First-principles data

1. thallium dilead pentabromide (space group I4/mcm, tetragonal), carriers: holes: HSE06 hole mass in HSE06, in the lightest direction 1.16 mₑ, hole mass in HSE06, in the heaviest direction 1.32 mₑ, density-of-states mass of the holes in HSE06 4.45 mₑ, assured density-of-states mass of the holes in HSE06 1.96 mₑ, complexity factor of the holes in HSE06 6.6, assured complexity factor of the holes in HSE06 2.0
2. CaCuO2 (space group Cmcm, orthorhombic), carriers: holes: HSE06 (remark: without spin-orbit coupling) hole mass in HSE06, in the lightest direction 0.45 mₑ, hole mass in HSE06, in the heaviest direction 24.99 mₑ, density-of-states mass of the holes in HSE06 2.97 mₑ, assured density-of-states mass of the holes in HSE06 2.97 mₑ, complexity factor of the holes in HSE06 4.4, assured complexity factor of the holes in HSE06 4.4
3. thallium fluoride (space group P4/nmm, tetragonal), carriers: holes: HSE06 hole mass in HSE06, in the lightest direction 1.59 mₑ, hole mass in HSE06, in the heaviest direction 1.84 mₑ, density-of-states mass of the holes in HSE06 5.78 mₑ, assured density-of-states mass of the holes in HSE06 5.78 mₑ, complexity factor of the holes in HSE06 6.0, assured complexity factor of the holes in HSE06 6.0
4. HgVO3 (space group P-1), carriers: holes: HSE06 hole mass in HSE06, in the lightest direction 0.37 mₑ, hole mass in HSE06, in the heaviest direction 25.16 mₑ, assured density-of-states mass of the holes in HSE06 1.85 mₑ, complexity factor of the holes in HSE06 3.2, assured complexity factor of the holes in HSE06 2.9, least vertical distance from the holes' band to the next, near its edge, in HSE06 1.16 eV
5. K6NaMg7H8F13 (space group Pmm2), carriers: holes: HSE06 hole mass in HSE06, in the lightest direction 0.78 mₑ, assured density-of-states mass of the holes in HSE06 1.13 mₑ, complexity factor of the holes in HSE06 0.9, assured complexity factor of the holes in HSE06 0.9, least vertical distance from the holes' band to the next, near its edge, in HSE06 1.86 eV
6. TiSn2O4 (space group P42/mbc, tetragonal), carriers: holes: HSE06 hole mass in HSE06, in the lightest direction 1.26 mₑ, hole mass in HSE06, in the heaviest direction 1.52 mₑ, density-of-states mass of the holes in HSE06 3.03 mₑ, assured density-of-states mass of the holes in HSE06 3.03 mₑ, complexity factor of the holes in HSE06 3.4, assured complexity factor of the holes in HSE06 3.4
7. bismuthinite (bismuth sulfide) (space group Pnma, orthorhombic), carriers: holes: HSE06 hole mass in HSE06, in the lightest direction 1.15 mₑ, hole mass in HSE06, in the heaviest direction 1.93 mₑ, density-of-states mass of the holes in HSE06 3.02 mₑ, assured density-of-states mass of the holes in HSE06 3.01 mₑ, complexity factor of the holes in HSE06 3.1, assured complexity factor of the holes in HSE06 3.1